Simulation summary

KCl2 in P-1 was studied in PBEsol (remark: doubtful), where its hole effective mass m_h* harmonically averaged over directions equals 1.232 m0.
An Os atom occupying a Fe lattice site in tau4-FeAl₃Si₂ in Pbcn, No. 60 (substituted fraction x = 1/4) was studied in r2SCAN, where its lattice parameter a equals 6.082 Å, its b equals 6.080 Å, its lattice constant c equals 9.466 Å, its ⟨d_NN⟩ (dopant site, 10-fold coordination) equals 2.541 Å and its relative change in mean atomic volume equals 2.598 %.
Within HSE06, the (100) surface of LaPd5Al2 in I4/mmm (10.4 Å film) is found to have an electronic DOS in a window of about ±0.2 eV centered on the Fermi energy of 0.359 states/eV per atom.
Within r2SCAN+rVV10, the (110) surface of Zr2Ni2In in Cmmm (15.0 Å film) is found to have an electronic DOS in a window of about ±0.2 eV centered on the Fermi energy of 0.770 states/eV per atom.
Within vdW-DF2, monoclinic Mg4 S4 Se1 Te1 Zn2 in Cm, No. 8 is found to have an atomic volume of 25.9 A^3/atom.
The (11-20) surface of InAl3Sb4 in R3m (8.8 Å film) was studied in LDA (remark: doubtful: it includes the strain energy of another functional's geometry), where its surface energy per unit area equals 0.66 J m⁻².
A sheet of Bi2Te3 in R3m (2 layers) was studied in r2SCAN+D4, where its conduction band minimum below the vacuum level equals 4.46 eV. Measurements on Bi2Te3 (R-3m) find an electron affinity of 5.2 eV.
Within r2SCAN, the (010) surface of Ba2Zn2PAsO in Cm (8.1 Å film) is found to have a surface energy per unit area of 0.84 J m⁻².
monoclinic Al2 In4 Sr3 in C2/m, No. 12 was studied in MACE-MPA-0 (machine-learned potential), where its heat of formation equals -0.37 eV per atom.
Within r2SCAN, a W atom occupying a Nb lattice site (site 1 of 3) in monoclinic ordered Ta₁.₂₅Nb₀.₇₅C in Cm, No. 8 (11.1% W doping) is found to have an electronic DOS in a window of about ±0.4 eV centered on the Fermi energy of 0.291 states/eV per atom.
A neutral Yb vacancy in trigonal As2 Yb1 Zn2 in P3̄m1, No. 164 (30 atoms/cell) was studied in rSCAN (remark: doubtful), where its electronic DOS in a window of about ±0.4 eV centered on the Fermi energy equals 0.239 states/eV per atom.
trigonal O6 Ru2 Sr1 in P3̄1m, No. 162 was studied in r2SCAN, where its K_0 equals 104 GPa.
A (100) slab of tetragonal Ba1 In2 Te4 in I422, No. 97 (t_film = 12.7 Å) was studied in HSE06, where its mean nearest-neighbour distance equals 2.918 Å, its film thickness t from the outermost nuclear positions equals 11.81 Å and its shortest interatomic distance equals 2.797 Å.
The (100) surface of AgSn in I4/m (15.9 Å film) was studied in PBEsol, where its electronic DOS in a window of about ±0.2 eV centered on the Fermi energy equals 0.404 states/eV per atom.
A Ca atom occupying a Ba lattice site in tetragonal Ba1 Nb4 O6 in P4/mmm, No. 123 (substituted fraction x = 1/4) was studied in r2SCAN, where its electronic DOS in a window of about ±0.4 eV centered on the Fermi energy equals 0.232 states/eV per atom.
A (100) slab of orthorhombic Al5 Ba1 Ni1 Pt1 in Imm2, No. 44 (t_film = 10.3 Å) was studied in WC (remark: doubtful: it includes the strain energy of another functional's geometry), where its surface energy per unit area equals 1.42 J m⁻².